Within r²SCAN+D4, a neutral strontium-site vacancy (4-fold site) in Sr$_{5}$Ag$_{2}$In (#69) (32-atom supercell) is found to have a density of states within about 0.4 eV of the Fermi level of 0.702 states/eV per atom.
Within r²SCAN, a gold dopant on a nickel site (next to 4 Co, 4 Ni and 4 Pd) in FeCo$_{2}$PdNi$_{4}$ (#115) (substituted fraction x = 1/16) is found to have a density of states within about 0.4 eV of the Fermi level of 0.756 states/eV per atom, a spin polarisation near the Fermi level of -63.41 %, a net spin moment of the cell of 38.73 μB and a largest spin moment on one atom of 3.070 μB.
La$_{2}$Pd$_{4}$BiSb$_{3}$ (#115) was studied in r²SCAN, where its density of states within about 0.4 eV of the Fermi level equals 0.404 states/eV per atom.
Within PBEsol, Au substituting for Co (site 5 of 5) in IrCo14Ni (P4/mmm) (1 in 28) is found to have a density of states within about 0.4 eV of the Fermi level of 1.191 states/eV per atom, a spin polarisation near the Fermi level of -49.58 %, a net spin moment of the cell of 45.92 μB and a largest spin moment on one atom of 1.782 μB.